Simulation summary

cubic YbCsCl3, uniaxial [110] strain of +0.8%; r2SCAN (remark: doubtful); static dielectric constant: 10
Cu3TaSeS2Te in Cm; r2SCAN; static dielectric constant: 7
TeO2 in C2, +3% biaxial strain in the (100) plane; r2SCAN; static dielectric constant: 18 [experiment: unstrained TeO2 (paratellurite, P41212): static permittivity 23.44 (single crystal, 300 K)]
CdZnSrF6 in P312, (0001) in-plane biaxial strain of +2%, no out-of-plane cell relaxation; PBEsol; static dielectric constant: 8
In2MgSeS3 in P1, uniaxial [100] strain of +2.4%; PBEsol; static dielectric constant: 9
WRb2O2F4 in C2/m, cell parameters taken from K2WO2F4; r2SCAN; static dielectric constant: 8
Zn2MgSSe2 in Cm; PBEsol; static dielectric constant: 9
LuAg3Br6 in R3; PBEsol; static dielectric constant: 11